First-principles data

[r²SCAN] L21 InAg2Ho: average QTAIM charge of Ho = 1.56 e, average QTAIM charge of Ag = -0.74 e, average QTAIM charge of In = -0.08 e
[r²SCAN] In2VHf3C2 (P3m1): average QTAIM charge of Hf = 1.60 e, average QTAIM charge of V = 1.19 e, average QTAIM charge of In = -0.82 e, average QTAIM charge of C = -2.18 e
[r²SCAN] Ag2Co2La5 (Cmce): average QTAIM charge of La = 1.04 e, average QTAIM charge of Co = -1.42 e, average QTAIM charge of Ag = -1.18 e
[r²SCAN] Sn6In2Sr (Cmmm): average QTAIM charge of Sr = 1.24 e, average QTAIM charge of In = 0.20 e, average QTAIM charge of Sn = -0.27 e
[r²SCAN] CrCa3N3 (P6_3/m): average QTAIM charge of Ca = 1.41 e, average QTAIM charge of Cr = 1.05 e, average QTAIM charge of N = -1.67 e
[r²SCAN] Fe2Sb3As (Pm): average QTAIM charge of Fe = 0.18 e, average QTAIM charge of Sb = 0.01 e, average QTAIM charge of As = -0.40 e
[r²SCAN] Hf3Ni2Au3 (P-62m): average QTAIM charge of Hf = 1.76 e, average QTAIM charge of Ni = -1.00 e, average QTAIM charge of Au = -1.09 e
[r2SCAN+rVV10] PtSrBaSi (R3m): average QTAIM charge of Ba = 0.95 e, average QTAIM charge of Sr = 0.90 e, average QTAIM charge of Pt = -1.69 e, average QTAIM charge of Si = -0.16 e
[r²SCAN] SnZn (P6_3/mmc): average QTAIM charge of Zn = -0.04 e, average QTAIM charge of Sn = 0.04 e
[r2SCAN+rVV10] C12H8Cl3NO2S (P-1): average QTAIM charge of C = 0.04 e, average QTAIM charge of H = 0.15 e, average QTAIM charge of O = -1.38 e, average QTAIM charge of N = -1.47 e, average QTAIM charge of S = 3.22 e, average QTAIM charge of Cl = -0.22 e
[r²SCAN] Co6Mn5Ge (Immm): average QTAIM charge of Mn = 0.50 e, average QTAIM charge of Co = -0.41 e, average QTAIM charge of Ge = -0.07 e
[r²SCAN] Hf3GaN2 (P6_3/mmc): average QTAIM charge of Ga = -1.09 e, average QTAIM charge of Hf = 1.69 e, average QTAIM charge of N = -1.99 e
[r²SCAN] TaRuPd2 (P4/mmm): average QTAIM charge of Ta = 1.52 e, average QTAIM charge of Ru = -0.43 e, average QTAIM charge of Pd = -0.54 e
[r²SCAN] HfSb (P6_3/mmc): average QTAIM charge of Hf = 1.42 e, average QTAIM charge of Sb = -1.42 e
[r²SCAN] InAcF6 (Fm-3m): average QTAIM charge of In = 2.24 e, average QTAIM charge of Ac = 2.53 e, average QTAIM charge of F = -0.79 e
[r2SCAN+rVV10] VTiSe4 (C2/m): average QTAIM charge of Ti = 1.68 e, average QTAIM charge of V = 1.41 e, average QTAIM charge of Se = -0.77 e
[r²SCAN] In5TiSc6 (Cmmm): average QTAIM charge of Sc = 1.31 e, average QTAIM charge of Ti = -0.06 e, average QTAIM charge of In = -1.57 e
[r²SCAN] CoRhZnSn (F-43m): average QTAIM charge of Co = -0.03 e, average QTAIM charge of Rh = -0.87 e, average QTAIM charge of Zn = 0.39 e, average QTAIM charge of Sn = 0.51 e
[r²SCAN] LiNa5Cl6 (C2/m): average QTAIM charge of Na = 0.88 e, average QTAIM charge of Li = 0.93 e, average QTAIM charge of Cl = -0.89 e
[r2SCAN+rVV10] Rb2SmHoSe4 (P2/m): average QTAIM charge of Rb = 0.79 e, average QTAIM charge of Sm = 1.88 e, average QTAIM charge of Ho = 1.91 e, average QTAIM charge of Se = -1.34 e
[r2SCAN+rVV10] Na3TaSeS3 (R3m): average QTAIM charge of Na = 0.87 e, average QTAIM charge of Ta = 1.99 e, average QTAIM charge of Se = -1.11 e, average QTAIM charge of S = -1.16 e
[r2SCAN+U] InCrWO6 (P-31c): average QTAIM charge of In = 2.08 e, average QTAIM charge of Cr = 1.88 e, average QTAIM charge of W = 3.22 e, average QTAIM charge of O = -1.20 e
[r²SCAN] Ca2PtIn (Amm2): average QTAIM charge of Ca = 1.36 e, average QTAIM charge of Pt = -1.87 e, average QTAIM charge of In = -0.86 e
[r²SCAN] Ti5AuN4 (R-3m): average QTAIM charge of Au = -1.18 e, average QTAIM charge of Ti = 1.72 e, average QTAIM charge of N = -1.85 e
[r²SCAN] SnIr2Mg4Si (P-6m2): average QTAIM charge of Mg = 1.56 e, average QTAIM charge of Ir = -3.07 e, average QTAIM charge of Sn = 0.00 e, average QTAIM charge of Si = -0.10 e
[r²SCAN] Al5GaAg (P4/mmm): average QTAIM charge of Ag = -1.60 e, average QTAIM charge of Ga = -0.86 e, average QTAIM charge of Al = 0.49 e
[r²SCAN] NiI2O6 (P2_1): average QTAIM charge of Ni = 1.40 e, average QTAIM charge of I = 2.71 e, average QTAIM charge of O = -1.14 e
[r²SCAN] Y3Fe2Ga9 (Immm): average QTAIM charge of Y = 1.58 e, average QTAIM charge of Fe = -0.15 e, average QTAIM charge of Ga = -0.49 e
[r²SCAN] PbNi2Er2 (Cmmm): average QTAIM charge of Er = 1.50 e, average QTAIM charge of Ni = -1.00 e, average QTAIM charge of Pb = -1.00 e
[r²SCAN] Cu3Mo2O10 (P21/c): average QTAIM charge of Cu = 1.36 e, average QTAIM charge of Mo = 2.73 e, average QTAIM charge of O = -0.95 e
[r2SCAN+rVV10] PaTh3Se4 (I4/mmm): average QTAIM charge of Th = 1.68 e, average QTAIM charge of Pa = 1.57 e, average QTAIM charge of Se = -1.65 e
[r²SCAN] Hf4ZnN2 (Cmcm): average QTAIM charge of Hf = 1.43 e, average QTAIM charge of Zn = -1.70 e, average QTAIM charge of N = -2.01 e